Simulation summary

crystal	space group	case	method	result
tetragonal TbBi2O4Cl	P4/mmm	-	r2SCAN	frequency ω of the strongest infrared-active mode 277 cm^-1; intensity of the strongest IR band 4233 km/mol; sum of infrared (IR) band intensities 6834 km/mol; highest longitudinal-optic (LO) polar mode frequency 547 cm^-1
monoclinic Ca4GeN4	P21/c	free holes	r2SCAN with spin–orbit coupling	S (300 K, doping 1e+18 cm⁻³) 670 μV/K; S (300 K, doping 1e+19 cm⁻³) 472 μV/K; S (300 K, doping 1e+20 cm⁻³) 279 μV/K; S (300 K, doping 1e+21 cm⁻³) 112 μV/K
monoclinic SrRuO3	P21/m	for T = 300 K	r2SCAN	median group speed of heat-carrying modes in the direction of poorest heat conduction 2.0 km s⁻¹; median relaxation time of heat-carrying phonons along the lowest-κ direction 14 ps
Ag2AsPS4	P1	-	r2SCAN+rVV10 and r2SCAN	maximum longitudinal piezoelectric modulus e 0.33 C/m²; absolute value of the hydrostatic piezoelectric charge coefficient 11.5 pC/N; (k_t²)_max 4.2 %; square of the largest thickness-shear coupling factor k 5.2 %; maximum clamped-film piezoelectric constant e_31,f 0.25 C/m²; energy harvesting figure of merit in the optimum orientation 0.91 GPa